Calculated properties

According to WC, Ga2ScAlO6 (space group C2/m) (keeping the Lu2ScAlO6 lattice) has a CBM effective mass of 0.27 m0.

At the r2SCAN level, Co5Ga4Al (space group P4/mmm) (+1.5% strain applied along the [110] axis) shows a lattice constant a of 2.862 Å, a lattice parameter c of 14.09 Å, a D_calc of 8.646 g/cm^3, a mean nearest-neighbour (NN) spacing of 2.451 Å, a minimum distance from Co to its nearest neighbors of 2.447 Å and a longest center-to-vertex distance in the Co coordination polyhedron of 2.483 Å.